{"formula": "HfSn7O8(SO4)8", "sg": "P-1", "xc": "r²SCANh", "net moment [μB per atom]": 0.00}
{"formula": "intermetallic TaW4Mo4", "sg": "No. 139", "xc": "r2SCAN", "net moment [μB per atom]": 0.00}